hexagonal Li3P (space group P63/mmc), at 6 GPa / GW (G0W0 from PBEsol) / calculated smallest direct gap: 2.876 eV
Ta2MoNi (space group P4/mmm) / PET-OMat-S (machine-learned potential) / elastic constant C44: 57.37 GPa / Poisson's ratio (Hill average): 0.351 / longitudinal speed of sound in a polycrystal: 4.685 km/s / transverse speed of sound in a polycrystal: 2.246 km/s / elastic Debye temperature: 300.0 K
SrZnW2O8 (space group No. 82) / DFT-HSE06 / mean electron effective mass: 0.89 m_e
TaNb2Al (space group No. 123) / DFT-r2SCAN / lattice constant a: 3.395 Å / lattice constant c: 6.046 Å / density: 9.384 g/cm³ / mean distance to the nearest neighbour: 2.828 Å
Ga7P2Bi3Sb2 (space group No. 160) / DFT-r2SCAN / density of states within about 0.4 eV of the Fermi level: 0.071 states/eV per atom
Bi3Tl3Se2STe3 (space group No. 8) / PET-OMat-S (machine-learned potential) / formation energy: -0.37 eV/atom
LaYSc2Ge2O10 (space group No. 5) / rVV10 / hole mass (harmonic mean over directions): 1.098 m_e
Cd3HgS3Te (space group Pmm2) / DFT-PBEsol / bulk modulus: 55 GPa
TiPt2S5Se (space group P3m1) / HSE06+D3(BJ) / formation energy: -0.83 eV/atom
AgCu2Pt (space group I-4m2) / DFT-r2SCAN / volume: 14.0 Å³/atom
Ba2Sr2In3GaAl4 (space group I4mm) / PET-OMat-S (machine-learned potential) / transverse speed of sound in a polycrystal: 1.924 km/s / elastic Debye temperature: 205.3 K
IrPdNi2Ge2 (space group No. 99) / DFT-r2SCAN / calculated band gap: 0.00 eV
ScRhNiGa (space group F-43m) / DFT-r2SCAN / density of states within about 0.2 eV of the Fermi level: 0.730 states/eV per atom / mean Fermi velocity: 3.919 10⁵ m/s / Drude plasma energy (mean over directions): 5.280 eV / resistivity times mean free path, ρλ (mean over directions): 8.877 10⁻¹⁶ Ω m²
Ru2CuPtO8 (space group Immm), -1% biaxial strain in the (100) plane / DFT-r2SCAN / volume: 10.3 Å³/atom
Sr2AsBr (space group No. 166), +3.6% biaxial strain in the (0001) plane / DFT-PBEsol / static dielectric constant: 14.5
ZrPtIn (space group P-62m) / DFT-HSE06 / formation energy: -0.98 eV/atom